Calculated properties

PBE+D3(BJ) run on Ca3Hg3As2P (P-6) (remark: doubtful: it includes the strain energy of another functional's geometry) finished: energy of mixing from CaHgP and CaHgAs in the P-62m structure = 1.143 meV/atom